Simulation summary

According to HSE, Hf on Ge's site in amorphous GeO2 (mean over sites) (remark: this method failed its lab check; a learned potential made the glass; only 3 of 6 sites gave a value; the carrier often lies away from the defect) has a (0/-) acceptor level above the valence band of 5.54 eV and a (0/-) acceptor level below the conduction band of -0.31 eV.
At the r2SCAN+rVV10 level, amorphous Si22.6Al16.3O44N17.1 (remark: a learned potential made the glass; this method failed its lab check; its conductivities tend to be low) shows an Allen–Feldman thermal conductivity κAF at T = 600 K of 1.48 W/m-K.
At the r2SCAN+rVV10 level, amorphous germanium-tellurium-selenium (39 at.% Ge, 33 at.% Te and 28 at.% Se) (remark: a learned potential made the glass; its conductivities tend to be high) shows a Cahill–Pohl κ_min at 300 K of 0.29 W/m-K, a high-temperature limit of the Cahill-Pohl minimum thermal conductivity of 0.29 W/m-K, a vL of 2.42 km/s and a vT of 1.34 km/s.
At the r2SCAN with HSE06's shift level, amorphous Ti/Ga-doped Ta2O5 (8 cation % Ti and 6 cation % Ga) (remark: a learned potential made the glass) shows a theoretical E_Tauc of 4.594 eV and a n (λ = 633 nm) of 2.068.
At the HSE level, W on Zr's site in amorphous ZrO2 (remark: this method missed its lab check; a learned potential made the glass; only 2 of 6 sites gave a value) shows a 1σ site-to-site variation in the vertical trap level above EV, charge state change 0 to -1 of 0.20 eV.
According to r2SCAN+rVV10, amorphous Bi-doped TiO2 (15 cation % Bi) (remark: a learned potential made the glass) has an electronic dielectric constant of 5.70 and a static dielectric constant (electronic + ionic) of 39.2.
At the r2SCAN with HSE06's shift level, amorphous Al20.5La10.7Y8.5B4.9O32.7N22.7 (remark: a learned potential made the glass) shows a theoretical E_Tauc of 3.930 eV and a n (λ = 633 nm) of 2.047.
According to r²SCAN, amorphous Si37.6Al4.7O8.7N49.1 (remark: a learned potential made the glass) has a total dielectric constant (electronic + ionic) of 8.324.